Calculated properties

rhombohedral Mg1 S2 (R-3m, rhombohedral) by DFT-PBEsol (remark: doubtful) → static dielectric constant κ 9.1
wurtzite magnesium telluride, +2% biaxial strain in the (0001) plane, other dimensions held by DFT-PBE → static dielectric constant κ 8.3 [expt.: unstrained MgTe (β, wurtzite, P63mc): static permittivity 6.1]
cubic Al5 Li1 S8 (F-43m, cubic) by DFT-PBE → static dielectric constant κ 11.2
orthorhombic Cd2 S3 Zn1 (Imm2, orthorhombic), at 1.5 GPa by r2SCAN+D4 → static dielectric constant κ 8.6